Task: estimate the DFT-r2SCAN result for Re2Al3Si (No. 5) (spin-restricted).
Answer: atomic volume 13.9 Å³ per atom